Computed values

formula & space group & method & remark & ratio of bulk modulus to shear modulus & longitudinal speed of sound [km s⁻¹] & shear wave velocity [km s⁻¹] & average acoustic velocity [km s⁻¹] & T$_{Debye}$ [K] & minimum lattice thermal conductivity [W/(m K)] \\
\hline
HfPtSi & Pnma & r2SCAN & metallic, and in good metals electrons carry most of the heat & 1.86 & 5.04 & 2.82 & 3.14 & 371 & 0.94 \\
Co$_3$CrSc$_2$ & P6$_3$/mmc & r2SCAN & metallic, and in good metals electrons carry most of the heat & 3.40 & 5.03 & 2.31 & 2.61 & 318 & 0.90 \\
BaIrMnO$_6$ & P312 & r²SCAN+U & - & 2.49 & 5.07 & 2.59 & 2.90 & 355 & 0.96 \\
La$_3$Pt$_4$Si$_2$ & C2/m & r2SCAN & metallic, and in good metals electrons carry most of the heat & 3.70 & 3.85 & 1.71 & 1.93 & 204 & 0.51 \\
MoTa$_4$Ti & C2/m & r2SCAN & metallic, and in good metals electrons carry most of the heat & 2.95 & 4.51 & 2.18 & 2.45 & 282 & 0.74 \\
In$_3$NaS$_5$ & Pbam & r2SCAN & - & 2.08 & 4.56 & 2.47 & 2.76 & 295 & 0.68 \\
Ca$_4$IrZn & C2/c & r2SCAN & metallic, and in good metals electrons carry most of the heat & 2.47 & 3.40 & 1.74 & 1.95 & 189 & 0.41 \\
AsCdPSi & Cc & r2SCAN & - & 1.97 & 5.28 & 2.91 & 3.24 & 341 & 0.77 \\
Al$_6$Au$_3$Y$_2$ & P-62m & r2SCAN & metallic, and in good metals electrons carry most of the heat & 2.61 & 4.61 & 2.32 & 2.60 & 287 & 0.71 \\
Pt$_2$RhZn & Cmmm & r2SCAN & metallic, and in good metals electrons carry most of the heat & 2.37 & 4.82 & 2.51 & 2.80 & 343 & 0.93 \\
AuRu$_2$Ti$_3$ & P4/mmm & r2SCAN & metallic, and in good metals electrons carry most of the heat & 2.68 & 5.46 & 2.72 & 3.05 & 366 & 0.98 \\
GeS$_3$Sc$_6$ & P2$_1$/m & r2SCAN & metallic, and in good metals electrons carry most of the heat & 1.87 & 6.29 & 3.52 & 3.92 & 431 & 1.0 \\
SrAl2Ge2 & P-3m1 & r2SCAN & metallic, and in good metals electrons carry most of the heat & 1.35 & 5.43 & 3.32 & 3.66 & 383 & 0.83 \\
Ba$_3$O$_{26}$Si$_4$Ta$_6$ & P-62m & r2SCAN & - & 1.35 & 6.00 & 3.66 & 4.04 & 499 & 1.3 \\
AgAuSr$_2$ & P2$_1$/m & r2SCAN & metallic, and in good metals electrons carry most of the heat & 2.15 & 2.99 & 1.60 & 1.79 & 171 & 0.35 \\
double perovskite AgCs$_2$F$_6$K & - & r2SCAN & - & 2.10 & 3.68 & 1.98 & 2.22 & 245 & 0.59 \\